First-principles data

At the DFT-PBEsol level, hexagonal BiZnFr (P-6m2, hexagonal) shows an elastic stiffness constant C33 of 33.20 GPa, an elastic stiffness constant C44 of 9.19 GPa, a ν_H of 0.258, an isotropic aggregate V_P of 2.370 km/s, a transverse elastic wave velocity in the polycrystal of 1.354 km/s and a Θ_D (elastic) of 132.2 K.
According to DFT-HSE06, BaSrRh6Zn4 (P6/mmm) has an elastic stiffness constant C33 of 219.5 GPa, an elastic stiffness constant C44 of 55.53 GPa, a maximum phonon frequency at Γ (simulation cell) of 273.8 cm^-1, a ΔE_mix vs. P6/mmm SrRh3Zn2 and P6/mmm BaRh3Zn2 of 3.762 meV per atom, a ν_H of 0.306 and an isotropic aggregate V_P of 4.650 km/s.